| Formula | Method | Energy relative to the initial configuration [eV] |
|---|---|---|
| ZrO2: monoclinic ZrO2 with 1 Cl, 1 Nb and 1 O added, and 1 Zr removed, structure 3079fc | PBEsol | 0.38 |
| BN: monolayer hexagonal BN with 1 C, 1 N and 1 H added, structure efd0af | PBEsol | 2.86 |
| Si: the Si(001) surface with 1 Hf, 1 N and 1 H added, and 1 Si removed, structure aa85fb | PBEsol | 0.30 |
| polar orthorhombic HfO2 with 3 Hf removed and 1 C and 3 Si incorporated (configuration 407900) | PBEsol | 0.96 |
| AlN: AlN with 1 Ge, 1 O and 1 H added, and 1 Al and 2 N removed, structure 2b5d43 | PBEsol | -2.36 |
| Cu: the Cu(100) surface with 1 O and 1 H added, structure 9de857 | PBEsol | -0.80 |
| GaN: GaN with 1 Mg and 1 Zn added, and 2 Ga and 1 N removed, structure d879f7 | PBEsol | -1.06 |
| C: diamond with 3 C removed, in charge state −1, structure 33055c | r2SCAN | -1.39 |
| Ru: the Ru(0001) surface with 3 N and 3 H added, and 1 Ru removed, structure 39696c | r2SCAN | -0.35 |
| In2O3: In2O3 with 1 Al, 1 N and 2 H added, and 1 In removed, in charge state −1, structure 356cd3 | PBEsol | -4.39 |
| SiC: 4H-SiC with 2 C added, structure 3cbb56 | r2SCAN | -5.43 |
| MoS2: monolayer MoS2 with 1 Ni and 3 O added, structure 7e9cc3 | PBEsol | -0.33 |
| Al2O3: α-Al2O3 with 2 C, 1 O and 1 Si added, and 3 Al removed, in charge state +1, structure 7f25e3 | r2SCAN | -9.59 |
| Ge: germanium with 1 B, 1 Sn and 2 H added, and 3 Ge removed, in charge state −1, structure 7a9817 | PBEsol | -0.34 |
| SiO2: α-quartz with 1 N added and 2 O removed, in charge state +1, structure b55d70 | r2SCAN | -0.29 |
| InP: the InP(110) surface with 1 Cl, 1 S and 2 H added, structure 4789b2 | r2SCAN | -0.38 |